Computed values

WSSe/MoSe2 heterobilayer with AbA BaB stacking (WSSe on top, Se-W-S from bottom to top), stacking sequence read from the bottom up, capital letters denote anions, lattice-matched by strain by rev-vdW-DF2 with spin-orbit coupling (remark: not checked against measurements) → valence-band maximum (VBM) at K vs. vacuum above the slab -5.829 eV, contribution of layer 1 from the bottom to the valence band maximum 3 %, contribution of layer 2 from the bottom to the valence band maximum 97 %, energy of the conduction band bottom at 0.55 of the Γ-to-K line with the top-side vacuum level set to zero -4.772 eV, share of the CBM partial charge density in layer 1 from the bottom 75 %, share of the CBM partial charge density in layer 2 from the bottom 25 %
α-cristobalite SiO2(101) with 4.9 single Si-OH groups per nm², reaction O-Ru(C5H5)* + H2 → O-RuH* + CpH (co-reactant's ligand exchange; following O-H* + RuCp2 → O-Ru(C5H5)* + CpH; the grafted Ru is bonded to one O and one OH of the surface), surface supercell of 1.63 nm² by transition-state theory on rev-vdW-DF2//r2SCAN+rVV10 (remark: r2SCAN+rVV10 missed its lab check on barriers; a spin crossing wasn't calculated; the products lie above the transition state) → base-10 logarithm of the per-site rate (s⁻¹, per free site) of barrier crossing from the gas at 1 Torr and 100 °C -12.9, base-10 logarithm of the per-site rate (s⁻¹, per free site) of barrier crossing from the gas at 1 Torr and 200 °C -9.5, base-10 logarithm of the per-site rate (s⁻¹, per free site) of barrier crossing from the gas at 1 Torr and 300 °C -7.2, base-10 logarithm of the per-site rate (s⁻¹, per free site) of barrier crossing from the gas at 1 Torr and 400 °C -5.7, log10 k_ads→TS (k in s⁻¹) at 100 °C -7.2, log10 k_ads→TS (k in s⁻¹) at 200 °C -3.0
the reaction CH3CHCH2* → CH3CHCH* + H* on Si-terminated tetragonal MoSi2(112) by RPBE//rev-vdW-DF2 (remark: not checked against measurements) → reaction energy E_rxn, non-interacting separate adsorbates -0.24 eV
substitutional fluorine impurity (F_O) in amorphous In-Ga-Zn-O of composition In:Ga:Zn = 3:1:1, on O site, pre-defect bond distances to Zn/In/In = 1.92/2.06/2.08 Å, EC − EF = 0, w.r.t. ½F2 and ½O2 by HISS (remark: a learned potential made the glass; not checked against measurements; one site in one model; the ion has left its site, so it's more like an interstitial near a neutral vacancy) → defect formation energy, q = -1 -0.42 eV
decomposition of adsorbed CHCHC to adsorbed CHC and adsorbed CH on the Ru(10-11) surface by harmonic transition-state theory on r2SCAN+rVV10//rev-vdW-DF2 (remark: the same calculation in rev-vdW-DF2 missed its lab check on barriers) → log10 of the forward rate coefficient in s⁻¹ at 200 °C 7.4, log10 of the forward rate coefficient in s⁻¹ at 300 °C 8.4, log10 of the forward rate coefficient in s⁻¹ at 400 °C 9.1, log10 kb (s⁻¹ per site, unit coverages) at 300 °C 1.0
gas-phase reaction GaH2(OtBu) → GaH2(OH) + Me2C=CH2 by PBE0-D3(BJ) (remark: not checked against measurements) → ΔH‡_298K for a single step 239.0 kJ/mol, ΔS‡ (298 K, 1 bar), one step 15 J/(mol K)
cleavage of Rh(PF3)2* into Rh(PF3)* and PF3* on MnP-type RhSi(011) terminated by Si (axis convention b < a < c) by rev-vdW-DF2 → breaking Rh-P bond distance at the TS 3.66 Å, imaginary frequency of the transition state (magnitude, rigid slab) 67 cm-1, net atomic Bader charges summed over the adsorbate in the transition state -0.58 e, zero-point vibrational energy correction to the forward reaction barrier -0.04 eV
gaseous CrOBr2, name: dibromooxochromium by ωB97X-D3(BJ) → Hirshfeld charge of the chromium atom 0.62 e, Hirshfeld charge of the oxygen atom -0.24 e, Hirshfeld charge per Br atom -0.19 e, Hirshfeld spin population on the Cr atom 2.15, Hirshfeld spin population on the O atom -0.24, Hirshfeld spin density on each bromine atom 0.04
gaseous ZrI2⁻, doublet, anion of: zirconium diiodide by ωB97X-D3(BJ) (remark: a ground state's spin is unsure) → ω_harm (mode 1 of 4, numbered by increasing wavenumber) 33 cm-1, ω_harm (mode 2 of 4, numbered by increasing wavenumber) 35 cm-1, ω_harm (mode 3 of 4, numbered by increasing wavenumber) 140 cm-1, ω_harm (mode 4 of 4, numbered by increasing wavenumber) 246 cm-1
Ru–Br bond in gas-phase RuBr by CCSD(T)//ωB97X-D3(BJ) (remark: not checked against measurements; an atom's spin-orbit lowering may be too small) → BDE(0 K) 3.18 eV
the gas-phase dissociative electron attachment e⁻ + SnCl3(NC4H8) → SnCl3 + NC4H8⁻, ligand: pyrrolidino by r2SCAN-D4//ωB97X-D3(BJ) (remark: not checked against measurements) → thermodynamic threshold energy at 0 K 1.70 eV
reaction Ta(Cp)* → Ta(cyclo[CCHCHCHCH])* + H* on N-terminated ε-TaN(10-11) by RPBE//rev-vdW-DF2 (remark: this method puts whole depositions too far uphill) → reaction energy E_rxn, non-interacting separate adsorbates -0.20 eV
gaseous SnH3(NiPr2), name: (diisopropylamido)trihydridotin by B2GP-PLYP-D3(BJ)//ωB97X-D3(BJ) (remark: not checked against measurements; the ion is at best metastable) → electron affinity E(optimized neutral) − E(optimized anion) -0.33 eV, vertical detachment energy of the anion 1.11 eV
amorphous InGaZnO4, O atom (bonded to 1 In, 2 Ga and 1 Zn; 3.55 Å from the defect) at an O vacancy (charge 0; the missing O was bonded to 2 In, 1 Ga and 1 Zn; nearest metals In at 1.9 Å, Zn at 2.0 Å, Ga at 2.0 Å, In at 2.1 Å and Zn at 3.3 Å) by HSE06 on r2SCAN geometries (remark: such values missed their lab check; a learned potential made the glass) → ¹⁷O quadrupole coupling C_Q (eQV_zz/h) -2.53 MHz
tetragonal (P42/nmc) ZrO2 with Ga on 3.12% of the cation sites and Ta on 3.12% of the cation sites, stress-free, one quasi-random Zr30GaTaO64 cell by r2SCAN+rVV10 (remark: this method missed its lab check; linear only in small fields) → one third of the trace of the static dielectric tensor at fixed strain 53.0, lowest principal clamped static permittivity ε^S 18.5, middle principal static relative permittivity at fixed strain 68.3, greatest principal value of the static relative permittivity tensor at zero strain change 72.3
adsorbed AlCl on Al/Ir-terminated IrAl(110) by detailed balance with unit sticking on rev-vdW-DF2 (remark: this method missed its lab check on binding energies) → log10 of the rate constant for desorption in s⁻¹ at 200 °C -18.6, log10 of the rate constant for desorption in s⁻¹ at 300 °C -12.6, log10 of the rate constant for desorption in s⁻¹ at 400 °C -8.4
fluorinated α-Al2O3(0001), with 10.2 F per nm², ligand transfer F* + Si(CH3)4 → CH3* + SiF(CH3)3, which hands CH3 to a top Al atom (originally bonded to 2 O and 2 F), 1.37 nm² cell by r2SCAN+rVV10 (remark: the starting site has a lower form) → length of the newly formed C-Al bond in the product 1.91 Å
the gas-phase dissociative ionization e⁻ + Co(C2Me2)(CO)(NO) → Co(C2Me2)(CO) + NO⁺ + 2 e⁻, C2Me2: 2-butyne by PBE0-D3(BJ)//ωB97X-D3(BJ) (remark: not checked against measurements) → thermodynamic threshold energy at 0 K 11.68 eV
the reaction Co(CH2CHCH)(CO)3* → Co(CO)3* + CH2CHCH* on Al/Co-terminated CoAl(110) by rev-vdW-DF2 (remark: the program warned about an electronic state) → breaking Co-C bond distance at the TS 2.69 Å, imaginary frequency of the transition state (magnitude, rigid slab) 30 cm-1, net atomic Bader charges summed over the adsorbate in the transition state -1.98 e, zero-point vibrational energy correction to the forward reaction barrier -0.01 eV
gas-phase reaction Ru(C2H5)Cp(CO)2 + cyclo[NHSiH2NHSiH2] → Ru(NHSiH2NHSiH2CH2CH3)Cp(CO)2, second reactant: a molecular model of a silazane ring of two Si; surface modeled: silicon nitride by ωB97X-D3(BJ) → Hirshfeld partial charge on Ru in the reaction product 0.39 e, Hirshfeld charge q(Si) at the product's reaction site 0.35 e
bare RuAl (110) substrate, Cl atom (in Cl4Mo; bonded to Mo, and to Ru of the surface; one of 2 alike) of reacted MoCl5 (split into Cl4Mo (on Al and Ru) and Cl (on Al and Ru)), surface concentration Γ = 1.00 nm⁻² by PBEsol ΔSCF on r2SCAN+rVV10 geometries (remark: its lab check passed, but had no case like this; other products may be lower) → Cl 2p3/2 BE (vs. EF, one-point calibration to experiment) 198.60 eV
dissociative electron ionisation of an isolated ReO2(OH) molecule giving neutral ReO(OH), O⁺ and 2 outgoing electrons by PBE0-D3(BJ)//ωB97X-D3(BJ) (remark: not checked against measurements) → thermodynamic threshold energy at 0 K 20.65 eV
amorphous phase of In-Ga-Zn-O with 1:1:2 cation stoichiometry, O atom (bonded to 1 In, 2 Ga and 1 Zn; to 2 Ga and 1 Zn without the defect; 2.88 Å from the defect) at interstitial H (charge -1; as H on metal; nearest metals Ga at 1.6 Å, Zn at 2.1 Å, Zn at 3.0 Å, In at 3.2 Å and Zn at 3.3 Å) by r2SCAN meta-GGA (remark: not checked against measurements; a learned potential made the glass; usually not the lowest form at this charge; includes a lasting rearrangement of the glass; without the cell's charged background, about 0.2 eV higher per unit of positive charge; with the core hole its sign may differ) → initial-state chemical shift of the O 1s binding energy from its mean in the defect-free film -0.02 eV, initial-state chemical shift of the O 1s XPS binding energy from the same atom's defect-free value 0.04 eV
ZrAl (#63), randomly distributed Zr_Al substitutional defects, 12% of Al sites, equivalent to 6.2 per 100 total lattice sites by DFT (PBEsol) → N(EF) 0.74 states/(eV atom)